First-principles data

RPBE//rev-vdW-DF2 predicts that the reaction Al(N(CH3)2)3* → Al(N(CH3)2)2* + N(CH3)2* on Al-terminated RuAl(100) precovered with 1.9 chd per nm² (1.61 nm² cell, chd: 1,3-cyclohexadiene) (remark: the layer rearranges into a higher form than its reference, and a lower one may exist) has a transition-state energy referenced to the vapor-phase reactant of 1.81 eV and a TS energy shift, covered minus clean surface, gas-referenced of 2.32 eV.
rev-vdW-DF2 gives the reaction Ni(iPr-amd)2* → Ni(CH3CH(CH2)NC(CH3)NCH(CH3)CH3)(iPr-amd)* + H* on Al/Ni-terminated NiAl(110) precovered with 8.5 H per nm² (1.64 nm² cell, iPr-amd: N,N'-diisopropylacetamidinate) (remark: this method missed its lab check on clean surfaces' barriers; the barrier may be too low, as DFT didn't follow the whole path; any barrier to entering the layer is left out) a transition-state energy referenced to the vapor-phase reactant of -0.38 eV.
RPBE//rev-vdW-DF2 predicts that the reaction Ru(EtCp)2* → Ru(EtCp)* + (EtCp)* on Ru(10-15) precovered with 5.9 O per nm² (supercell area of 1.69 nm²) (remark: the layer rearranges into a higher form than its reference, and a lower one may exist; the search may have missed a lower arrangement of the layer) has a transition-state energy referenced to the vapor-phase reactant of 1.14 eV and a TS energy shift, covered minus clean surface, gas-referenced of 0.85 eV.
rev-vdW-DF2 predicts that the reaction Ir(CH2CHCHCH2)(Cp)* → Ir(CH2CHCCH2)(Cp)* + H* on Ir(211) precovered with 7.7 NH per nm² (supercell area of 1.82 nm²) (remark: this method missed its lab check on clean surfaces' barriers; the barrier may be too high, as the path starts above the reactants' lowest state; any barrier to entering the layer is left out) has a transition-state energy referenced to the vapor-phase reactant of -0.92 eV.
rev-vdW-DF2 gives the reaction AlCpI2* → AlI2* + (Cp)* on Al/Cu-terminated η2-CuAl(001) (axes b < c < a) (remark: this method missed its lab check) a transition-state energy referenced to the vapor-phase reactant of -1.72 eV.
optB88-vdW//rev-vdW-DF2 gives N$_2$H$_4$* dissociation to NH$_2$NH* + H* on CH$_2$CHCH$_2$/Mo(321) with 2.7 CH$_2$CHCH$_2$ species/nm² (supercell area of 1.11 nm²) (remark: the same calculation in rev-vdW-DF2 missed its lab check on clean surfaces' barriers; any barrier to entering the layer is left out) a transition-state energy referenced to the vapor-phase reactant of -0.91 eV.
RPBE//rev-vdW-DF2 gives Si$_3$H$_8$* → SiH$_3$SiHSiH$_3$* + H* on Si-terminated C54-TiSi$_2$(111) with preadsorbed CH$_3$CH(CH$_3$)O at 4.4 nm⁻² (supercell area of 1.36 nm²) (remark: the layer has a lower arrangement that the search missed; the surface itself rearranges; counts from the reactant's rearranged layer; the top may be too high, as its layer is in a higher form than the reactant's; the search may have missed a lower arrangement of the layer) a transition-state energy referenced to the vapor-phase reactant of 3.40 eV.
RPBE//rev-vdW-DF2 predicts that NH$_3$(a) → NH$_2$(a) + H(a) on Rh(211) precovered with 1.7 hexafluoroacetylacetonato ligands/nm² (1.78 nm² cell, hfac: hexafluoroacetylacetonate) (remark: the layer has a lower arrangement that the search missed; the search may have missed a lower arrangement of the layer; any barrier to entering the layer is left out) has a transition-state energy referenced to the vapor-phase reactant of 0.18 eV.
RPBE//rev-vdW-DF2 predicts that the reaction SiH2I2* → SiHI2* + H* on Si-terminated TaSi2(10-12) precovered with 17.7 Ta per nm² (1.53 nm² cell) (remark: the layer has a lower arrangement that the search missed; the surface itself rearranges; only an estimate, as no saddle converged; a reactant or product has no intact minimum) has a transition-state energy referenced to the vapor-phase reactant of -0.08 eV.
RPBE//rev-vdW-DF2 gives the reaction Cu(dmap)2* → Cu(dmap)* + dmap* on Al-terminated θ-CuAl2(001) precovered with 5.5 C2H5 per nm² (1.83 nm² cell, dmap: 1-dimethylamino-2-propoxide) (remark: the surface itself rearranges; the layer rearranges into a higher form than its reference, and a lower one may exist; any barrier to entering the layer is left out) a transition-state energy referenced to the vapor-phase reactant of 3.55 eV.
r2SCAN+rVV10//rev-vdW-DF2 predicts that the reaction SiH3CH3* → CH3* + SiH3* on Ni-terminated δ-Ni2Si(100) (axes b < a < c) precovered with 2.9 CH2CHCH2 per nm² (supercell area of 1.05 nm²) (remark: the same calculation in rev-vdW-DF2 missed its lab check on clean surfaces' barriers; the barrier may be too high, as the path starts above the reactants' lowest state; the layer rearranges into a higher form than its reference, and a lower one may exist; an earlier saddle may be higher) has a transition-state energy referenced to the vapor-phase reactant of -0.10 eV.
optB88-vdW//rev-vdW-DF2 predicts that the reaction MoF5* → MoF4* + F* on Si-terminated Mo3Si(110) precovered with 14.8 F per nm² (1.35 nm² cell) (remark: the same calculation in rev-vdW-DF2 missed its lab check on clean surfaces' barriers; the layer has a lower arrangement that the search missed; the surface itself rearranges; the layer rearranges into a higher form than its reference, and a lower one may exist; may include a further rebuilding of the surface; only an estimate, as no saddle converged) has a transition-state energy referenced to the vapor-phase reactant of 0.74 eV.